DFT results

compound; symmetry; theory; result
tetragonal magnesium fluoride (MgF2); I41/amd; r2SCAN+rVV10; "mean surface energy of the equilibrium shape 0.75 J/m²; share of the equilibrium shape on its main form of face 75 %; flatness of the equilibrium shape 1; elongation of the equilibrium shape 1.05; sphericity of the equilibrium shape 0.90; formation energy of a 5 nm particle -3.749 eV per atom"
BaSnTe2; R-3m; r2SCAN+rVV10; "mean surface energy of the equilibrium shape 0.34 J/m²; flatness of the equilibrium shape 1.1; elongation of the equilibrium shape 1; sphericity of the equilibrium shape 0.90; formation energy of a 5 nm particle -1.019 eV per atom"
NaAl7Ge; P4/nmm; r2SCAN+rVV10; "mean surface energy of the equilibrium shape 0.67 J/m²; share of the equilibrium shape on its main form of face 54 %; flatness of the equilibrium shape 2.42; elongation of the equilibrium shape 1; sphericity of the equilibrium shape 0.81; formation energy of a 5 nm particle 0.061 eV per atom"
KBa2ReO6; P21/c; DFT (r2SCAN); "mean surface energy of the equilibrium shape 0.63 J/m²; share of the equilibrium shape on its main form of face 32 %; flatness of the equilibrium shape 1; elongation of the equilibrium shape 1.03; sphericity of the equilibrium shape 0.94; formation energy of a 5 nm particle -2.392 eV per atom"